Simulation summary

compound & space group & case & method & remark & migration barrier for interstitial Cu along the easiest path, by HSE06 [eV] \\
\hline
K2Si4O9 & P-1 & ion: Cu, by: interstitial, directions: 1 & a search for hops corrected in HSE06 (with a learned potential, which alone relaxed some or all structures) & here with no correction for the supercell's size & 0.732 \\
monoclinic aluminum orthoniobate & - & - & a search for hops corrected in HSE06 (with a learned potential, which alone relaxed some or all structures) & - & 0.594 \\